* L12 Ni3Ge, -4.5% (111) biaxial strain, out-of-plane dimension fixed: MS-PBEl (remark: doubtful: the average over energy may be far from the value at the Fermi level itself, and can even change the other way) electronic density of states near the Fermi level (within about 0.2 eV) 0.523 states/eV per atom
* cubic Co4NbSc (space group F-43m, #216), biaxially strained by +1% in the (110) plane: PBEsol (remark: without LO-TO splitting) highest optical phonon frequency at Γ 344 cm^-1
* CdLaYAl (space group F-43m): PET-MAD-S 1.6 (machine-learned potential) softest optical mode frequency at q = 0 (negative if unstable) 89.82 cm^-1
* Na2TlBiBr6 (space group R3): r2SCAN+D4 (remark: doubtful: it includes the strain energy of another functional's geometry) ΔEf -1.40 eV/atom